gaseous MoCl5(NMe3), name: pentachloro(trimethylamine)molybdenum | PBE0-D3(BJ)//ωB97X-D3(BJ) (remark: not checked against measurements) | vertical ionization potential 8.56 eV | adiabatic IP (cation fragments into a weakly bound complex) 7.99 eV | electron affinity (vertical) 3.49 eV | adiabatic electron affinity 3.84 eV | anion vertical detachment energy 3.99 eV
gaseous HfH(iPr)3, name: hydridotriisopropylhafnium | B2GP-PLYP-D3(BJ)//ωB97X-D3(BJ) (remark: not checked against measurements) | vertical ionization potential 8.29 eV | adiabatic ionisation potential (AIP) for forming the rearranged cation 7.33 eV
gaseous SeCl(NEtMe), name: chloro(ethylmethylamido)selenium | PBE0-D3(BJ)//ωB97X-D3(BJ) (remark: not checked against measurements) | vertical ionization potential 8.51 eV | electron affinity (adiabatic, anion in loosely held pieces) 1.64 eV | VDE (anion optimizes to a loose complex of fragments) 3.78 eV
gaseous AsH2(SH), name: (sulfanyl)arsine | PBE0-D3(BJ)//ωB97X-D3(BJ) (remark: not checked against measurements) | vertical ionization potential 9.60 eV | adiabatic ionization energy (AIE) 9.02 eV | adiabatic electron affinity 0.35 eV | anion vertical detachment energy 1.48 eV
gaseous InMe2(hfac), name: (hexafluoroacetylacetonato)dimethylindium | r2SCAN-D4//ωB97X-D3(BJ) (remark: not checked against measurements) | vertical ionization potential 8.95 eV | adiabatic ionization energy (AIE) 8.58 eV | electron affinity (vertical) 1.11 eV | adiabatic electron affinity 1.81 eV | anion vertical detachment energy 2.27 eV
gaseous WH2F2, name: difluorodihydridotungsten | CCSD(T)//ωB97X-D3(BJ) (remark: not checked against measurements; a ground state's spin is unsure) | vertical ionization potential 8.77 eV | adiabatic ionization energy (AIE) 8.27 eV | electron affinity (vertical) 0.79 eV | adiabatic electron affinity 0.98 eV | anion vertical detachment energy 1.94 eV
gaseous WBr2, name: tungsten dibromide | PBE0-D3(BJ)//ωB97X-D3(BJ) (remark: not checked against measurements) | vertical ionization potential 8.08 eV | adiabatic ionization energy (AIE) 7.86 eV | electron affinity (vertical) 1.64 eV
gaseous MgClI, name: chloroiodomagnesium | r2SCAN-D4//ωB97X-D3(BJ) (remark: this method's mean absolute error is over its lab check's limit) | vertical ionization potential 9.72 eV
gaseous CF3CH=CF2, name: 1,1,3,3,3-pentafluoropropene | ωB97M-V//ωB97X-D3(BJ) | vertical ionization potential 11.11 eV | adiabatic ionization energy (AIE) 10.57 eV | adiabatic electron affinity 0.03 eV
gaseous BH2(OMe), name: methoxyborane | CCSD(T)//ωB97X-D3(BJ) (remark: not checked against measurements) | vertical ionization potential 11.55 eV | adiabatic ionization energy (AIE) 10.51 eV
gaseous CdH, name: cadmium monohydride | ωB97M-V//ωB97X-D3(BJ) (remark: not checked against measurements) | vertical ionization potential 7.51 eV | adiabatic ionization energy (AIE) 7.48 eV | electron affinity (vertical) 0.86 eV | adiabatic electron affinity 0.98 eV | anion vertical detachment energy 1.09 eV
gaseous PH(iPr), name: hydrido(isopropyl)phosphorus | B2GP-PLYP-D3(BJ)//ωB97X-D3(BJ) (remark: not checked against measurements) | vertical ionization potential 8.58 eV | adiabatic ionisation potential (AIP) for forming the rearranged cation 7.80 eV | electron affinity (vertical) 0.85 eV | adiabatic electron affinity 0.94 eV | anion vertical detachment energy 0.95 eV